Task: estimate the PET-MAD-S 1.6 (machine-learned potential) result for MgTe5Zn4 (I-4m2).
Answer: formation enthalpy -0.7 eV/atom

Task: estimate the DFT (r2SCAN) result for LuMo5 (P4/mmm) (+1% uniaxial strain along [100]).
Answer: cell volume per atom 17 Å^3/atom

Q: What does DFT-LDA give for BaLaZn2Si2 (P-3m1) (+2% biaxial strain in the (0001) plane)?
A: The D(E) averaged from about 0.2 eV below to about 0.2 eV above EF is 0.619 states/eV per atom.

Q: What does PET-OMAD-S (machine-learned potential) give for AgBaP (P63/mmc)?
A: The elastic constant C44 is 29.13 GPa, the Poisson's ratio (Hill) is 0.254, the isotropic aggregate VP is 3.967 km/s, the polycrystalline transverse sound velocity is 2.280 km/s and the θD from elastic constants is 257.1 K.

Q: What does GAM give for Ba3Ga4Si4Sr (P-6m2)?
A: The D(E) averaged from about 0.4 eV below to about 0.4 eV above EF is 0.492 states/eV per atom and the E_mix (ref. SrGaSi and BaGaSi, both P-6m2) is 6.346 meV/atom.

Task: estimate the PET-OMat-S (machine-learned potential) result for BaCaSe3Zn (Cmcm).
Answer: cell volume per atom 28 Å^3/atom

Q: What does HSE03 give for AsN6PZn4 (Cm) (+2% biaxial strain in (010), no Poisson relaxation)?
A: The calculated band gap is 2.9 eV.

Q: What does rev-vdW-DF2 give for BKN2Na2 (I4/mmm)?
A: The formation enthalpy is -0.6 eV/atom.